{"formula": "Al2 Ca1 S6 Ta1", "sg": "No. 2", "xc": "r²SCAN+rVV10", "ΔH_f [eV per atom]": -1.47}
{"formula": "Ga2SbP", "sg": "I-42d", "xc": "DFT (r2SCAN)", "ΔH_f [eV per atom]": -0.34}
{"formula": "Bi2 O4 Zn1", "sg": "No. 9", "xc": "r²SCAN+rVV10", "ΔH_f [eV per atom]": -1.36}
{"formula": "Al1 As1 O6 Zn2", "sg": "No. 14", "xc": "r²SCAN+rVV10", "ΔH_f [eV per atom]": -1.98}
{"formula": "Na2 O6 Ru1 Sb1", "sg": "No. 148", "xc": "DFT (r2SCAN)", "ΔH_f [eV per atom]": -1.60}
{"formula": "Bi1 W1", "sg": "No. 129", "xc": "r²SCAN+rVV10", "ΔH_f [eV per atom]": 0.06}
{"formula": "Nb1 Se5", "sg": "No. 63", "xc": "r²SCAN+rVV10", "ΔH_f [eV per atom]": -0.48}
{"formula": "N2 V1 Zn1", "sg": "No. 33", "xc": "r²SCANh", "ΔH_f [eV per atom]": -0.72}
{"formula": "La2 N3 Ni1", "sg": "No. 71", "xc": "DFT (r2SCAN)", "ΔH_f [eV per atom]": -1.02}
{"formula": "F1 O1 V1", "sg": "No. 4", "xc": "r²SCAN+U", "ΔH_f [eV per atom]": -2.77}
{"formula": "CrSn2O6", "sg": "P42/mnm", "xc": "r²SCAN+U+rVV10", "ΔH_f [eV per atom]": -1.96}
{"formula": "Nb2V5Cu3", "sg": "Pmma", "xc": "DFT (r2SCAN)", "ΔH_f [eV per atom]": 0.00}
{"formula": "Nb1 O6 Sr1 V1", "sg": "No. 19", "xc": "r²SCAN+rVV10", "ΔH_f [eV per atom]": -3.02}
{"formula": "Co1 N4 Ta1 Zn3", "sg": "No. 35", "xc": "DFT (r2SCAN)", "ΔH_f [eV per atom]": -0.23}
{"formula": "Ga1 N2 Ti1", "sg": "No. 166", "xc": "DFT (r2SCAN)", "ΔH_f [eV per atom]": -0.90}
{"formula": "K1 Ni2 O6 Sr2", "sg": "No. 5", "xc": "r²SCAN+U", "ΔH_f [eV per atom]": -1.82}
{"formula": "Ni1 O5 Sb2 Zn1", "sg": "No. 1", "xc": "r²SCAN+U+rVV10", "ΔH_f [eV per atom]": -1.39}
{"formula": "Al3 Cu1 O6", "sg": "No. 206", "xc": "DFT (r2SCAN)", "ΔH_f [eV per atom]": -2.57}
{"formula": "Sc6Ge", "sg": "C2/m", "xc": "DFT (r2SCAN)", "ΔH_f [eV per atom]": -0.28}
{"formula": "La6 Mg5 O24 Ti5", "sg": "No. 2", "xc": "DFT (r2SCAN)", "ΔH_f [eV per atom]": -3.45}
{"formula": "Ga1 O6 Sc2 Ti1", "sg": "No. 148", "xc": "r²SCAN+U", "ΔH_f [eV per atom]": -3.30}
{"formula": "Al3 Nb1 O6", "sg": "No. 12", "xc": "DFT (r2SCAN)", "ΔH_f [eV per atom]": -3.07}
{"formula": "ordered Sc0.4Ga0.6N", "sg": "No. 6", "xc": "DFT (r2SCAN)", "ΔH_f [eV per atom]": -1.07}
{"formula": "As4 Cd1 In2 Si1", "sg": "No. 121", "xc": "r²SCAN+rVV10", "ΔH_f [eV per atom]": -0.27}
{"formula": "Ca2 Se4 Ti1", "sg": "No. 1", "xc": "DFT (r2SCAN)", "ΔH_f [eV per atom]": -1.80}
{"formula": "Sn3Si3Bi", "sg": "P3", "xc": "DFT (r2SCAN)", "ΔH_f [eV per atom]": 0.07}
{"formula": "Al1 Ge4", "sg": "No. 2", "xc": "DFT (r2SCAN)", "ΔH_f [eV per atom]": 0.08}
{"formula": "Zn3AlAs3", "sg": "Cm", "xc": "r²SCAN+rVV10", "ΔH_f [eV per atom]": -0.26}
{"formula": "ScTi3N5", "sg": "P-1", "xc": "DFT (r2SCAN)", "ΔH_f [eV per atom]": -1.76}
{"formula": "Ta2ON2", "sg": "Pbca", "xc": "DFT (r2SCAN)", "ΔH_f [eV per atom]": -1.79}
{"formula": "Cr2 Ga1 Na1 O4", "sg": "No. 121", "xc": "r²SCAN+U", "ΔH_f [eV per atom]": -1.93}
{"formula": "Fe3 Ge2", "sg": "No. 166", "xc": "DFT (r2SCAN)", "ΔH_f [eV per atom]": -0.04}